{"compound": "gas-phase dissociation Mo(NtBu)2(OH)2⁺ → Mo(NtBu)(OH)2 + NtBu⁺ (rearranged)", "method": "ωB97M-V//ωB97X-D3(BJ)", "remark": "not checked against measurements; a ground state's spin is unsure", "dissociation energy (T = 0 K) [eV]": 2.74}
{"compound": "elemental ruthenium", "space_group": "P63/mmc", "system": "[-12-10]-oriented step edge on the (10-10) face, vicinal surface: (30-31), unreconstructed, step height: one layer, terrace width: 12.7 Å, terrace termination: short d_12, edge termination: lowest PBEsol energy, min. CN: 8 (Ru)", "method": "LDA on rescaled PBEsol geometries", "remark": "the same calculation in r2SCAN+rVV10 missed its lab check", "energy to form one repeat length of step edge [meV]": 282, "step energy per unit length [meV/Å]": 105.4}
{"compound": "B/Co(0001) adlayer system with atomic B", "system": "in-plane cell area 0.85 nm²", "method": "RPBE//rev-vdW-DF2", "remark": "not checked against measurements; lies above a mixture of thinner and denser layers in rev-vdW-DF2; may be far too high, as forms that rebuild the surface were set aside", "average formation energy per adsorbate at a coverage of 12.9 nm⁻², relative to gas-phase BH3 and H2 [eV]": -0.82}
{"compound": "Pd5ZnP", "space_group": "P4/mmm", "method": "RPBE", "remark": "not checked against measurements", "combined area of the spin-up and spin-down Fermi surfaces [Å⁻²]": 19.4, "v_F (Fermi-surface average) [×10⁵ m/s]": 6.07, "N(E_F) [states/(eV atom)]": 0.334}